First-principles data

LaRh2(100) (Fd-3m)/tetrapalladium sulfide (100) (P-421c) was studied in r²SCAN+rVV10, where its work of separation equals 3.57 J/m², its shortest distance across equals 2.67 Å and its contact potential equals -2.39 eV.
Pt(111) on TiO2-ended SrTiO3(001) (cubic perovskite structure) was studied in r²SCAN+rVV10 with HSE06 band edges, where its electron barrier equals 0.88 eV.
the barium titanate (100) (Amm2)/alumina(100) (C2/m) heterojunction was studied in r²SCAN+rVV10 with HSE06 band edges, where its valence offset (film less substrate) equals -0.18 eV and its conduction offset (film less substrate) equals -3.31 eV.
Within r2SCAN meta-GGA, Hf2Cu/silicon(110) is found to have an interface energy of 0.06 J/m².
Within r²SCAN with HSE06 band edges, Ta3B4/germanium(100) (remark: this method failed its lab check) is found to have an electron barrier of 0.62 eV and a hole barrier of 0.03 eV.
Within a dielectric-dependent hybrid+SOC, the interface of BaHf0.5Sn0.5O3 with Ca0.5Pb0.5HfO3 on BaHf0.5Sn0.5O3(001) is found to have a hole barrier from the first layer into the second of -1.280 eV, a calculated first layer's gap of 6.440 eV and a calculated second layer's gap of 4.443 eV.
amorphous Be0.6Tb0.4O1.2 on GaN was studied in dielectric-dependent PBE0 (remark: a learned potential made the glass; 4f levels left out), where its calculated insulator gap equals 6.348 eV.
Within r2SCAN meta-GGA, a crystalline Pt3W gate on zirconia, with 7 interfacial O atoms per nm² (remark: a learned potential made the glass; this method failed its lab check) is found to have an effective work function of 5.634 eV.